{"compound": "Cs2AlBS4", "space_group": "C2, #5", "method": "r2SCAN meta-GGA", "optical dielectric constant calculated with r2SCAN": 3.49}